Computed values

| Compound | Space group | Case | Functional | Result | expt. |
|---|---|---|---|---|---|
| BiP2O6F | No. 132 | - | r²SCAN+rVV10 | volumetric mass density 4.33 g cm⁻³; decomposition energy (negative if stable) 197 meV per atom; crystal binding energy relative to isolated atoms 4.83 eV per atom | - |
| calcium nickel gold arsenide CaNiAu5As3 | No. 6 | spin-unpolarized | DFT (r2SCAN) | volumetric mass density 11.62 g cm⁻³; crystal binding energy relative to isolated atoms 3.55 eV per atom; density of states at the Fermi level 0.289 per eV per atom | - |
| molybdenum manganese aluminum arsenide MoMn3AlAs4 | No. 8 | - | r²SCAN+rVV10 | volumetric mass density 6.10 g cm⁻³; decomposition energy (negative if stable) 224 meV per atom; crystal binding energy relative to isolated atoms 3.83 eV per atom; density of states at the Fermi level 0.43 per eV per atom | - |
| titanium nickel hydride TiNiH3 | No. 63 | - | DFT (r2SCAN) | volumetric mass density 5.35 g cm⁻³; decomposition energy (negative if stable) -11 meV per atom; crystal binding energy relative to isolated atoms 3.62 eV per atom; density of states at the Fermi level 0.32 per eV per atom | - |
| iridium germanide Ir6Ge | No. 194 | - | DFT (r2SCAN) | volumetric mass density 20.39 g cm⁻³; decomposition energy (negative if stable) 191 meV per atom; crystal binding energy relative to isolated atoms 6.57 eV per atom; density of states at the Fermi level 0.91 per eV per atom | - |
| intermetallic CaNiAl2 | No. 63 | - | DFT (r2SCAN) | volumetric mass density 3.40 g cm⁻³; decomposition energy (negative if stable) -18 meV per atom; crystal binding energy relative to isolated atoms 3.98 eV per atom; density of states at the Fermi level 0.45 per eV per atom | - |
| strontium carbide | No. 12 | - | DFT (r2SCAN) | volumetric mass density 3.23 g cm⁻³; crystal binding energy relative to isolated atoms 5.81 eV per atom | SrC2 (I4/mmm): density = 3.26 g/cm³ (X-ray density) |
| indium gallium oxide InGaO2 | No. 119 | - | DFT (r2SCAN) | volumetric mass density 5.84 g cm⁻³; decomposition energy (negative if stable) 217 meV per atom; crystal binding energy relative to isolated atoms 4.20 eV per atom; density of states at the Fermi level 0.15 per eV per atom | - |
| Mn3CoSb5 | P63/mmc | - | r²SCAN+rVV10 | volumetric mass density 6.94 g cm⁻³; decomposition energy (negative if stable) 273 meV per atom; crystal binding energy relative to isolated atoms 3.20 eV per atom; density of states at the Fermi level 0.45 per eV per atom | - |
| yttrium hafnium tin nitride YHfSnN3 | No. 11 | - | r²SCAN+rVV10 | volumetric mass density 7.43 g cm⁻³; decomposition energy (negative if stable) 78 meV per atom; crystal binding energy relative to isolated atoms 6.19 eV per atom | - |
| NiGeO3 | No. 33 | - | r²SCAN+U | volumetric mass density 5.72 g cm⁻³ | - |
| Fe4As2O9 | P321 | - | r²SCAN+U+rVV10 | volumetric mass density 4.64 g cm⁻³; decomposition energy (negative if stable) 39 meV per atom | - |
| MnCrNbO6 | P42nm | - | r²SCAN+U | volumetric mass density 5.29 g cm⁻³; decomposition energy (negative if stable) 10 meV per atom | - |
| calcium cobalt aluminum silicide Ca3Co5Al2Si5 | No. 44 | - | DFT (r2SCAN) | volumetric mass density 4.32 g cm⁻³; decomposition energy (negative if stable) 177 meV per atom; crystal binding energy relative to isolated atoms 4.41 eV per atom; density of states at the Fermi level 0.47 per eV per atom | - |
| CrKTeSe | No. 216 | - | r²SCAN+rVV10 | volumetric mass density 4.83 g cm⁻³; decomposition energy (negative if stable) 82 meV per atom; crystal binding energy relative to isolated atoms 3.36 eV per atom | - |
| BiTi2O5 | P-1 | - | r²SCAN+U+rVV10 | volumetric mass density 6.14 g cm⁻³; decomposition energy (negative if stable) 53 meV per atom; density of states at the Fermi level 0.03 per eV per atom | - |